DFT results

With r2SCAN+SOC, we obtain for neutral Lu<sub>i</sub> in Lu<sub>4</sub>Rh<sub>7</sub>Ge<sub>6</sub> (#229) (34 atoms per supercell, pure elements as reference) (remark: doubtful: it includes the strain energy of another functional's geometry) a formation energy of 4.0 eV.